Compound; Symmetry; Theory; Bulk modulus [GPa]
Ba2NbO4; I4/mmm; r²SCAN; 122
Sr3Bi2Te2S4; R-3m; r²SCAN+rVV10; 36.5
V12IrAl3; Pmmm; r²SCAN; 177
Sc3ZrO; Cm; r²SCAN; 89.8